When Si_i in α-GeTe (R3m) is calculated with DD-RSH-CAM (remark: this charge state isn't settled), the d_min(Si–Te), q = +1 is 2.49 Å, the d_min(Si–Te), q = -1 is 2.45 Å and the d_min(Si–Te), q = -2 is 2.44 Å.